m-zirconium dioxide, chlorine substitutional on oxygen, charge 0, spin 1/2, on the O site with 3 Zr at a mean 2.09 Å, about C1 symmetry, nucleus: Zr with 6 O at 2.10 to 2.27 Å and 1 Cl at 2.44 Å, with the most spin by hybrid DFT (HSE06) (remark: hardly checked against measurements for such a metal; much of the isotropic part may be the PAW potential's error; the isotropic part is numerically unsure by about 3 MHz; the orbital term is left out, and may be large; the isotropic part lacks core polarization) → isotropic ⁹¹Zr hyperfine coupling a 60.0 MHz